According to DFT-r2SCAN, ScAlSb2 (P3m1) (at 4 GPa) has an average volume per atom of 30.5 Å^3/atom.

At the revPBE level, Al2AsSb (R3m) shows a calculated minimum direct band gap of 0.550 eV.

According to Stillinger-Weber (force field), a two-dimensional structure of WMoS4 (uniaxial strain of +3.2% parallel to the shortest primitive vector, no Poisson relaxation) (remark: without LO-TO splitting) has an ω_max(Γ) of 498 1/cm.

According to DFT-PBEsol, TiSnS4 (I-4) (uniaxial [001] strain of +3%) has a calculated band-gap energy of 0.85 eV.